Simulation summary

crystal & space group & method & net magnetic moment [μB per atom] \\
\hline
ilmenite-type zinc metagermanate & R$\bar{3}$ & r²SCAN+rVV10 & 0.00 \\